Calculated properties

We ran r²SCAN on an H atom (neighbours Ga at 1.72 Å (which has 3 O), Zn at 1.79 Å (3 O); nearest O at 2.72 and 2.74 Å) at an O vacancy holding one H (charge -1; as H on metal; the missing O was bonded to 2 In, 1 Ga and 1 Zn; nearest metals Zn at 1.9 Å, Ga at 2.0 Å, In at 2.6 Å, In at 2.8 Å and Ga at 3.2 Å) in underdense amorphous InGaZnO₄ of density 5.53 g/cm³ (remark: such values missed their lab check, which had only other elements; a learned potential made the glass; metals trap two of the electrons, and in HSE06 such forms are almost never as stable as charge +1) and found that its quadrupole coupling C_Q of ²H is 0.070 MHz and its field-gradient asymmetry η is 0.06.